| Formula | Case | Functional | Remark | Height of Sn relative to the top atomic plane of the clean surface [Å] | Sn off-centering distance [Å] | Nearest-neighbor Sn–Si distance [Å] | Nearest-neighbor Sn–Ti distance [Å] | AIM atomic charge q_Sn [e] | Greatest distance moved by a host atom [Å] |
|---|---|---|---|---|---|---|---|---|---|
| Sn in place of one Si atom 5.4 Å below the Si-terminated C49-TiSi2(021) surface | axes a < c < b | rev-vdW-DF2 | the real surface would probably be partly covered by its own adatoms | -5.41 | 0.12 | 2.58 | 2.65 | -0.48 | 0.26 |